compound & symmetry & system & functional & remark & result \\
\hline
Si & Fd$\bar{3}$m, cubic & uniaxial tension along [100] superimposed on a constant hydrostatic pressure of 8 GPa, other stress components relaxed, stress and strain relative to the hydrostatic state & DFT-r2SCAN & - & length of the most stretched Si–Si bond at 0% tensile strain 2.301 Å; length of the most stretched Si–Si bond at 1% tensile strain 2.304 Å; length of the most stretched Si–Si bond at 2.5% tensile strain 2.308 Å; length of the most stretched Si–Si bond at 5% tensile strain 2.317 Å; length of the most stretched Si–Si bond at 7.5% tensile strain 2.328 Å; length of the most stretched Si–Si bond at 10% tensile strain 2.340 Å \\
lanthanum-doped wurtzite GaN (33.3% of cation sites) & - & (0001) thin film under -3% biaxial strain, one quasirandom Ga$_{32}$La$_{16}$N$_{48}$ supercell & DFT (LDA) & the same calculation in r2SCAN+rVV10 missed its lab check & high-frequency relative permittivity ε$_∞$ perpendicular to c 7.54; ε∞ (E ∥ c) 7.74 \\
amorphous Al$_2$O$_3$ surface bearing 7.2 OH groups per nm² & - & dicarbonyl(methylcyclopentadienyl)(nitrosyl)molybdenum adsorbed on a full inhibitor layer of bis(dimethylamino)dimethylsilane (bound by SiMe2(NMe2)2 + H* → SiC4H12N* + C2H7N; 1.8 per nm²), simulation cell cross-section 1.11 nm² & r2SCAN+rVV10 & not checked against measurements; one patch of a glass that a learned potential made; the slab has a lower form & adsorption energy for molecular (undissociated) adsorption, negative if favourable -0.64 eV \\
Li + Lu system (two neutral atoms in free space) & - & lowest-lying state found, unrestricted orbitals & scalar-relativistic LDA & unlike r2SCAN's & number of spin-up minus spin-down electrons with the atoms 0.125 Å apart 4; number of spin-up minus spin-down electrons with the atoms 0.35 Å apart 2 \\
substrate-free GeO$_2$ film (tetragonal rutile, P42/mnm) with (101) orientation and 6 layers of cations & - & 2×1 slab, coverage of 1 H$_2$O per 46 Å² on each face & r2SCAN+rVV10 & not checked against measurements & energy with respect to bulk rutile (P42/mnm) and gas-phase H$_2$O at 0 K 348.3 meV per cation \\
Rh(CH$_2$CHCH$_2$)$_2$(ads) → Rh(CH$_2$CHCH$_2$)(CH$_2$CHCH)(ads) + H(ads) on Si-terminated RhSi(011) (MnP type, axes b < a < c) & - & - & harmonic transition-state theory on r2SCAN+rVV10//rev-vdW-DF2 & the same calculation in rev-vdW-DF2 missed its lab check on barriers & base-10 logarithm of the forward reaction rate constant in s⁻¹ at 200 °C 6.3; base-10 logarithm of the forward reaction rate constant in s⁻¹ at 300 °C 7.4; base-10 logarithm of the forward reaction rate constant in s⁻¹ at 400 °C 8.2; log10 of the site-normalized backward rate constant in s⁻¹ at unit coverages, 300 °C 5.5 \\
(0001) face of bare ruthenium & - & ordered monolayer of the alcohol C4H10O (R-OH → RO* + ½ H2, R = butyl), 1-molecule cell, 3.97 molecules/nm² & optB88-vdW on rev-vdW-DF2 geometries & this kind of calculation missed its lab check; such changes were mostly too negative; noisy by about 0.05 eV & work-function modification Δϕ due to the coating -1.92 eV \\
conversion of adsorbed C$_2$H$_5$ and adsorbed oxygen into adsorbed C$_2$H$_4$ and adsorbed OH on Pt(111) & - & - & harmonic transition-state theory on r2SCAN+rVV10//rev-vdW-DF2 & the same calculation in rev-vdW-DF2 missed its lab check on barriers & log10 k$_{fwd}$ (s⁻¹ per site, unit coverages) at 200 °C 0.2; log10 k$_{fwd}$ (s⁻¹ per site, unit coverages) at 300 °C 2.2; log10 k$_{fwd}$ (s⁻¹ per site, unit coverages) at 400 °C 3.7; log10 of the site-normalized backward rate constant in s⁻¹ at unit coverages, 300 °C 0.6 \\